Computed values

[r2SCAN] GaN (P63mc), B4 phase, fixed isotropic pressure 8 GPa, tensile axis [2-1-10], all other stresses relaxed, hydrostatic state as the reference for stress and strain: volumetric strain at a tensile strain of 15% = 4.5 %, volumetric strain at a tensile strain of 17.5% = 4.7 %, volumetric strain at a tensile strain of 20% = 4.5 %, volumetric strain at a tensile strain of 22.5% = 3.7 %, volumetric strain at a tensile strain of 23.8% = 2.7 %
[r2SCAN] HfO2 (P21/c), baddeleyite structure, a < b < c, β = 100°, (011)[100] shear, all other stress components relaxed: relative volume change at 1.4% shear strain = -0.1 %, relative volume change at 3.5% shear strain = -0.4 %, relative volume change at 7% shear strain = -0.7 %, relative volume change at 8.8% shear strain = -0.8 %, relative volume change at 10.5% shear strain = -0.8 %, relative volume change at 11.4% shear strain = -0.6 %
[r2SCAN] NiSi (Pnma), MnP-type, b < a < c, uniaxial tension along [011], all other stress components relaxed (remark: the structure may change to another form before the highest stress; past the peak, where the crystal may have given way): volumetric strain at a tensile strain of 19.7% = 6.6 %
[r2SCAN] MoSi2 (I4/mmm), C11b crystal, shear plane (001), shear direction [100], cell otherwise free to relax: relative volume change at 21% shear strain = 3.2 %, relative volume change at 23.2% shear strain = 3.9 %, relative volume change at 23.9% shear strain = 4.3 %, relative volume change at 24.5% shear strain = 4.6 %, relative volume change at 25.4% shear strain = 5.0 %, relative volume change at 26.2% shear strain = 5.6 %
[r2SCAN] GaAs (F-43m), ordered alloy with Sc substituting for 1 of 8 Ga atoms, neutral Ga7ScAs8 supercell, space group F-43m, uniaxial tension along [111], all other stress components relaxed: volumetric strain at a tensile strain of 14.1% = 9.1 %, volumetric strain at a tensile strain of 15% = 9.8 %, volumetric strain at a tensile strain of 15.6% = 10.3 %, volumetric strain at a tensile strain of 16.2% = 10.9 %, volumetric strain at a tensile strain of 17.5% = 12.1 %
[r2SCAN] Ta (Im-3m), tensile axis ∥ [111], all other σij = 0 (remark: the structure may change to another form before the highest stress): volumetric strain at a tensile strain of 9.4% = 2.6 %, volumetric strain at a tensile strain of 10% = 2.7 %, volumetric strain at a tensile strain of 12.5% = 3.4 %, volumetric strain at a tensile strain of 15% = 4.4 %, volumetric strain at a tensile strain of 17.5% = 5.5 %, volumetric strain at a tensile strain of 20% = 6.7 %
[r2SCAN] Si (Fd-3m), ordered alloy with As substituting for 1 of 8 Si atoms, cell formula Si7As, SG P-43m, charge 0, shear plane (111), shear direction [11-2], other σij = 0: relative volume change at 42% shear strain = -6.1 %, relative volume change at 45.5% shear strain = -7.3 %, relative volume change at 49% shear strain = -8.6 %, relative volume change at 52.5% shear strain = -11.1 %
[r2SCAN] Ir (Fm-3m), relaxed (111)[11-2] shear, constant hydrostatic P = 4 GPa, stress and strain measured from the pressurized state (remark: past the first instability in r2SCAN): relative volume change at 12.2% shear strain = 0.8 %, relative volume change at 14% shear strain = 1.0 %, relative volume change at 15.1% shear strain = 1.1 %, relative volume change at 17.5% shear strain = 1.5 %
[r2SCAN] Si3N4 (P63/m), β-Si3N4 structure, uniaxial tensile stress along [2-1-10]: volumetric strain at a tensile strain of 1% = 0.5 %, volumetric strain at a tensile strain of 2.5% = 1.2 %, volumetric strain at a tensile strain of 5% = 2.3 %, volumetric strain at a tensile strain of 7.5% = 3.5 %, volumetric strain at a tensile strain of 10% = 4.7 %, volumetric strain at a tensile strain of 12.5% = 6.0 %
[r2SCAN] NbLiO3 (R3c), LiNbO3-type phase, stretched in the [2-1-13] direction under uniaxial stress conditions: volumetric strain at a tensile strain of 1% = 0.5 %, volumetric strain at a tensile strain of 2.5% = 1.2 %, volumetric strain at a tensile strain of 5% = 2.6 %, volumetric strain at a tensile strain of 7.5% = 4.3 %, volumetric strain at a tensile strain of 8.8% = 5.3 %, volumetric strain at a tensile strain of 10% = 6.5 %
[r2SCAN] NiAl (Pm-3m), under a constant hydrostatic pressure of 8 GPa, in tension along [100], other stresses relaxed, stress and strain counted from the hydrostatic state (remark: past the first instability in r2SCAN): volumetric strain at a tensile strain of 40% = 11.0 %, volumetric strain at a tensile strain of 42.5% = 12.5 %, volumetric strain at a tensile strain of 45% = 14.0 %, volumetric strain at a tensile strain of 47.5% = 15.5 %, volumetric strain at a tensile strain of 50% = 17.0 %, volumetric strain at a tensile strain of 52.5% = 18.6 %
[r2SCAN] AlRu (Pm-3m), under equibiaxial tensile strain in the (100) plane, relaxed along the normal (remark: run without spin, though a magnetic state lies lower at the highest stress): dilatation (V − V0)/V0 at ε_biaxial = 0.8% = 0.9 %, dilatation (V − V0)/V0 at ε_biaxial = 2% = 2.2 %, dilatation (V − V0)/V0 at ε_biaxial = 4% = 4.7 %, dilatation (V − V0)/V0 at ε_biaxial = 6% = 7.4 %, dilatation (V − V0)/V0 at ε_biaxial = 8% = 10.2 %, dilatation (V − V0)/V0 at ε_biaxial = 10% = 13.2 %
[r2SCAN+rVV10] C (P63/mmc), graphite-type, tensile axis ∥ [10-10], all other σij = 0: volumetric strain at a tensile strain of 1% = 0.8 %, volumetric strain at a tensile strain of 2.5% = 2.4 %, volumetric strain at a tensile strain of 5% = 4.7 %, volumetric strain at a tensile strain of 7.5% = 7.3 %, volumetric strain at a tensile strain of 10% = 9.7 %, volumetric strain at a tensile strain of 12.5% = 12.2 %
[r2SCAN] Al3Ta (I4/mmm), D022 structure, in shear on (010) along [100], other stresses relaxed: relative volume change at 21% shear strain = 4.7 %, relative volume change at 24.5% shear strain = 6.1 %, relative volume change at 28% shear strain = 7.7 %, relative volume change at 31.5% shear strain = 9.3 %
[r2SCAN] SiC (P63mc), 4H phase, compressed in the [2-1-10] direction, lateral and shear stresses relaxed: dilatation ΔV/V0 at an applied compressive strain of 0.8% = -0.6 %, dilatation ΔV/V0 at an applied compressive strain of 2% = -1.5 %, dilatation ΔV/V0 at an applied compressive strain of 4% = -3.0 %, dilatation ΔV/V0 at an applied compressive strain of 6% = -4.5 %, dilatation ΔV/V0 at an applied compressive strain of 8% = -6.1 %, dilatation ΔV/V0 at an applied compressive strain of 10% = -7.8 %
[r2SCAN] Rh (Fm-3m), in uniaxial strain normal to (111), lateral lattice held (remark: run without spin, though a magnetic state lies lower at the highest stress): volumetric strain at a tensile strain of 1.2% = 1.2 %, volumetric strain at a tensile strain of 3% = 3.0 %, volumetric strain at a tensile strain of 6% = 6.0 %, volumetric strain at a tensile strain of 9% = 9.0 %
[r2SCAN] TiN (Fm-3m), tensile axis ∥ [111], all other σij = 0: volumetric strain at a tensile strain of 1% = 0.5 %, volumetric strain at a tensile strain of 2.5% = 1.3 %, volumetric strain at a tensile strain of 5% = 2.7 %, volumetric strain at a tensile strain of 7.5% = 4.1 %, volumetric strain at a tensile strain of 10% = 5.7 %, volumetric strain at a tensile strain of 12.5% = 7.3 %
[r2SCAN] Al (Fm-3m), in tension along [211], other stresses relaxed: volumetric strain at a tensile strain of 1% = 0.4 %, volumetric strain at a tensile strain of 2.5% = 1.1 %, volumetric strain at a tensile strain of 5% = 2.3 %, volumetric strain at a tensile strain of 7.5% = 3.7 %, volumetric strain at a tensile strain of 10% = 5.0 %, volumetric strain at a tensile strain of 12.5% = 6.3 %
[r2SCAN] W (Im-3m), fully relaxed (110)[001] shear deformation: relative volume change at 21% shear strain = 2.2 %, relative volume change at 24.5% shear strain = 2.9 %, relative volume change at 28% shear strain = 3.7 %, relative volume change at 31.5% shear strain = 4.4 %, relative volume change at 35% shear strain = 5.2 %, relative volume change at 38.5% shear strain = 5.9 %
[r2SCAN] ZrB2 (P6/mmm), structure type AlB2, shear plane (10-11), shear direction [-12-10], other σij = 0: relative volume change at 21% shear strain = 4.0 %, relative volume change at 24.5% shear strain = 5.4 %, relative volume change at 26.9% shear strain = 6.4 %, relative volume change at 28% shear strain = 6.6 %, relative volume change at 28.9% shear strain = 6.7 %, relative volume change at 29.3% shear strain = 6.8 %
[r2SCAN] TiSrO3 (Pm-3m), Pm-3m perovskite, shear plane (110), shear direction [1-10], all other stresses zero (remark: in r2SCAN the structure is unstable, or nearly so, even before it's strained): relative volume change at 21% shear strain = 4.8 %, relative volume change at 24.5% shear strain = 6.3 %, relative volume change at 28% shear strain = 8.0 %, relative volume change at 31.5% shear strain = 9.7 %, relative volume change at 35% shear strain = 11.6 %, relative volume change at 38.5% shear strain = 13.5 %
[r2SCAN] AlN (P63mc), ordered alloy with As substituting for 1 of 8 N atoms, wurtzite, charge-neutral Al8N7As supercell, space group P3m1, (10-10)[-12-10] shear, other stress components relaxed: relative volume change at 17.5% shear strain = -1.3 %, relative volume change at 19.2% shear strain = -1.6 %, relative volume change at 21% shear strain = -2.0 %, relative volume change at 24.5% shear strain = -2.5 %, relative volume change at 28% shear strain = -2.8 %
[r2SCAN] Ge (Fd-3m), fully relaxed (001)[100] shear deformation: relative volume change at 21% shear strain = 0.6 %, relative volume change at 23.6% shear strain = 0.4 %, relative volume change at 24.5% shear strain = 0.2 %, relative volume change at 26.2% shear strain = -0.1 %, relative volume change at 28% shear strain = -0.5 %
[r2SCAN] Ru (P63/mmc), compression ∥ [10-10], all other σij = 0: dilatation ΔV/V0 at an applied compressive strain of 0.8% = -0.4 %, dilatation ΔV/V0 at an applied compressive strain of 2% = -1.0 %, dilatation ΔV/V0 at an applied compressive strain of 4% = -2.0 %, dilatation ΔV/V0 at an applied compressive strain of 6% = -2.9 %, dilatation ΔV/V0 at an applied compressive strain of 8% = -3.7 %, dilatation ΔV/V0 at an applied compressive strain of 10% = -4.0 %
[r2SCAN] InP (F-43m), relaxed [111] tensile loading at a fixed hydrostatic pressure of 4 GPa, with the pressurized crystal as the stress and strain reference: volumetric strain at a tensile strain of 15% = 8.4 %
[r2SCAN] Al2O3 (R-3c), corundum-type structure, in uniaxial strain normal to (11-20), lateral lattice held (remark: past the first instability in r2SCAN): volumetric strain at a tensile strain of 15% = 15.0 %, volumetric strain at a tensile strain of 16.5% = 16.5 %, volumetric strain at a tensile strain of 18% = 18.0 %
[r2SCAN] TaN (P-6m2), structure type WC, shear plane (10-10), shear direction [-12-10], other σij = 0: relative volume change at 21% shear strain = 1.6 %, relative volume change at 24.5% shear strain = 1.9 %, relative volume change at 28% shear strain = 2.1 %, relative volume change at 31.5% shear strain = 2.1 %
[r2SCAN] Nb (Im-3m), tensile axis ∥ [100], all other σij = 0 (remark: past the first instability in r2SCAN): volumetric strain at a tensile strain of 20% = 6.3 %
[r2SCAN] Pt (Fm-3m), in shear on (111) along [11-2], other stresses relaxed (remark: a lower, probably false magnetic state was set aside; run without spin, though a magnetic state lies lower at the highest stress): relative volume change at 7% shear strain = 0.2 %, relative volume change at 10.5% shear strain = 0.4 %
[r2SCAN] TiSi2 (Fddd), structure type C54, axis convention c > a > b, shear plane (001), shear direction [010], other σij = 0: relative volume change at 1.4% shear strain = 0.0 %, relative volume change at 3.5% shear strain = 0.0 %, relative volume change at 7% shear strain = 0.0 %, relative volume change at 10.5% shear strain = 0.1 %, relative volume change at 14% shear strain = 0.2 %, relative volume change at 17.5% shear strain = 0.5 %
[r2SCAN] Cu (Fm-3m), relaxed [111] tensile loading at a fixed hydrostatic pressure of 4 GPa, with the pressurized crystal as the stress and strain reference: volumetric strain at a tensile strain of 1% = 0.5 %, volumetric strain at a tensile strain of 2.5% = 1.3 %, volumetric strain at a tensile strain of 5% = 2.7 %, volumetric strain at a tensile strain of 7.5% = 4.3 %, volumetric strain at a tensile strain of 10% = 5.9 %
[r2SCAN] SiO2 (P3121), α-quartz structure, in tension along [2-1-13], other stresses relaxed (remark: the indices depend on the axes' setting, which may be turned 180° about c from the usual one): volumetric strain at a tensile strain of 1% = 0.9 %, volumetric strain at a tensile strain of 2.5% = 2.2 %, volumetric strain at a tensile strain of 5% = 4.9 %, volumetric strain at a tensile strain of 6.2% = 6.2 %, volumetric strain at a tensile strain of 6.6% = 6.5 %, volumetric strain at a tensile strain of 6.9% = 6.7 %